Computed values

## HfTa2C2Si [P-3m1], at 2.5 GPa
vdW-DF-cx results
volume per atom: 13.3 A^3/atom

## ZrMoO6 [Pmm2], -1% biaxial strain in the (100) plane
DFT (PBEsol) results
volume per atom: 15.2 A^3/atom

## HfTiNbVN4 [P2/m]
DFT (r2SCAN) results
remark: doubtful
average DOS within approximately ±0.2 eV of the Fermi level: 0.314 states/eV per atom
spin polarisation of the electronic states near the Fermi level: -11.85 %
largest on-site spin moment: 1.886 μ_B

## Mn2O6SnZr [R3, #146]
DFT (PBEsol) results
volume per atom: 11.8 A^3/atom

## NbO5W [Amm2, #38], biaxially strained by -2.4% in the (001) plane
SevenNet-0 (machine-learned potential) results
strain energy per atom: 21.66 meV/atom
direction-averaged in-plane stress σip (positive for tension): -10.34 GPa

## 6H-carborundum [P63mc, #186], initial symmetry P63mc
Vashishta (force field) results
total energy with respect to the P3m1 structure: -2.61 meV/atom

## MgO6Sn2Zn [R3, #146]
DFT (PBE) results
calculated lowest direct band-gap energy E_dir: 1.932 eV

## IrSi2V [Pmc21, #26], biaxially strained by -2% in the (001) plane
rev-vdW-DF2 results
average DOS within approximately ±0.2 eV of the Fermi level: 0.519 states/eV per atom

## Co2Na14O9 [P-3, #147]
DFT (r2SCAN) results
largest on-site spin moment: 2.570 μ_B

## wurtzite cadmium monosulfide
revPBE+D3(BJ) results
calculated band gap: 1.51 eV
experiment: band gap 2.4 eV (greenockite)

## Cd3HgS6Zn2 [Cm, #8], ε = +2.4% along [100], all other strain components zero
DFT (r2SCAN) results
mh* (harmonic average over directions): 0.392 m_e
strain energy per atom: 3.638 meV/atom
uniaxial stress (+ tensile, − compressive): 2.309 GPa

## lanthanum yttriate [P-3m1, #164]
GW (G0W0@PBE) results
calculated band gap: 5.82 eV